DFT results

Mn substituting for Ag (site 2 of 4) in Ag4HgGe2S7 (space group Cc) (1 in 8) was studied in HSE06, where its energy of substitution equals -0.86 eV. Cd15MnAs32 (space group I222) was studied in r2SCAN, where its largest single-site spin moment (m_max) equals 4.481 Bohr magnetons. Within r2SCAN, a (11-20)-oriented surface of LiRbGeF6 (space group P312) (slab thickness = 5.2 Å) is found to have a surface energy σ of 0.30 J/m². Within PET-OMat-S (machine-learned potential), Hf5MoFe4 (space group P4/mmm) (remark: without LO-TO splitting) is found to have a highest optical phonon frequency at Γ of 239 cm^-1. Within PBEsol, MoMnV2 (space group P4/mmm) is found to have a mean atomic volume of 12.8 Å^3/atom. Within r2SCAN, TaRh2 (space group I41/amd) is found to have a ΔHf of -0.63 eV/atom. A (010)-oriented surface of Al2SSe2 (space group Imm2) (slab thickness = 11.3 Å) was studied in HSE06, where its surface energy σ equals 0.55 J/m². Sb substituting for Sn in SnGe5SeTe5 (space group P1) (1 out of 4) was studied in PBEsol (remark: doubtful), where its energy of substitution equals 0.94 eV. A neutral vacancy on the P sublattice (site 1 of 2) in Cu3P2O8 (space group R3) (26-atom supercell) was studied in r2SCAN (remark: not the ground state), where its avg. 1NN radial relaxation around the defect (+ outward, − inward) equals -0.308 Å and its largest displacement of a host atom equals 1.487 Å. Within HSE06, a (001)-oriented surface of NiPt3Ta (space group C2/c) (slab thickness = 4.4 Å) is found to have a calculated bandgap energy of 0.00 eV. Pt substituting for Pd (next to 2 Cr, 8 Pd and 2 Zn) in ZnPd6Cr (space group Pmmm) (1 out of 24) was studied in BEEF-vdW (remark: doubtful: it includes the strain energy of another functional's geometry), where its energy of substitution equals -0.11 eV. Within PET-OMat-S (machine-learned potential), a (100)-oriented surface of IrHfCa (space group P4/nmm) (slab thickness = 4.5 Å) is found to have a surface energy σ of 0.87 J/m². Within r2SCAN, a (100)-oriented surface of PdBaSiGe2 (space group I4mm) (slab thickness = 4.5 Å) is found to have a surface energy σ of 0.75 J/m². Within PBEsol, Nb substituting for Zr in InTi2ZrB (space group P2/m) (1 out of 6) is found to have a N(E) within ~0.4 eV of EF of 0.692 states/eV per atom. A (11-20)-oriented surface of Ti4GeC2Bi (space group P-6m2) (slab thickness = 4.7 Å) was studied in PBEsol, where its work function Φ equals 3.83 eV. Se substituting for S (8-fold site) in CeS2 (space group P4/nmm) (1 out of 16) was studied in PBEsol, where its N(E) within ~0.4 eV of EF equals 3.021 states/eV per atom, its spin polarisation near the Fermi level equals 18.11 % and its largest single-site spin moment (m_max) equals 0.205 Bohr magnetons. A (100)-oriented surface of CuWTi (space group P4/nmm) (slab thickness = 4.7 Å) was studied in EAM (force field), where its surface energy σ equals 2.10 J/m². A neutral Te vacancy (site 4 of 7) in Zn8STe7 (space group R3m) (48-atom cell, from the pure elements) was studied in HSE06 (remark: doubtful: the cells may differ in a second way, such as a distortion that only some of them made, so their differences needn't come from the stated change), where its formation enthalpy equals 3.55 eV. A neutral Zr-on-Au antisite (next to 5 Au, 1 Sc and 4 Zr) in ScZr2Au6 (space group C2/m) (27-atom cell) was studied in BEEF-vdW, where its N(E) within ~0.4 eV of EF equals 0.599 states/eV per atom. Within HISS, Rh4VMg3 (space group P4/mmm) is found to have a magnetic moment per atom of 0.19 μB/atom. Within PET-MAD-S 1.6 (machine-learned potential), Ge substituting for P in Al5PSb4 (space group Cm) (1 out of 5) is found to have an energy of substitution of 1.42 eV. Within PBEsol+DMFT, a neutral vacancy on the Fe sublattice in C15 Fe2La (24-atom supercell) is found to have a largest persistent d-electron local moment in the paramagnet of 1.839 Bohr magnetons and a largest instantaneous d-shell magnetic moment of 2.410 Bohr magnetons. Within HSE06, the (110) surface of Zr2NbRh (space group P4/mmm) (7.0 Å film) (remark: doubtful: it includes the strain energy of another functional's geometry) is found to have a surface energy σ of 2.07 J/m². A sheet of Li2PdBr6 (space group P-31m) (3 layers) was studied in HSE06+D3, where its average nearest-neighbor distance ⟨dNN⟩ equals 2.514 Å, its thickness d from the bottommost to the topmost atom equals 15.55 Å and its average interlayer spacing equals 6.336 Å.